Computed values

At the r²SCAN level, P on C's site next to interstitial C in 4H-SiC [P63mc] (on the hexagonal site of C, net spin 0 μB at charge +3 and 1 μB at charge +2, in a metastable form at charge +2) (remark: it has rearranged away from the named sites; the pair isn't bound at some charges; such values missed their lab check) shows an emission width at 0 K (electron capture at charge +3) of 0.34 eV.
At the DD-r2SCAN level, the Ge-H pair (Ge_Si–H_i) in beta-Si3N4 (μ_tot(q = -2) = 1 μB, μ_tot(q = -3) = 0 μB, q = -3 in a metastable atomic configuration) (remark: it has rearranged away from the named sites; one charge is never the lowest (negative U); the pair isn't bound at some charges; such values missed their lab check) shows an emission width at 0 K (hole capture at charge -3) of 0.61 eV.
According to HISS, a Pt substitutional on Al (PtAl) in sapphire (Al2O3) (spin magnetic moments of 1 and 0 μB in charge states -2 and -3, respectively) (remark: one charge is never the lowest (negative U); such values missed their lab check) has an emission width at 0 K (hole capture at charge -3) of 0.60 eV.
At the r²SCAN level, a Li substitutional on Al (LiAl) in 2H-AlN (spin magnetic moments of 2 and 1 μB in charge states 0 and -1, respectively) (remark: such values missed their lab check) shows an emission width at 0 K (electron capture at charge 0) of 0.42 eV.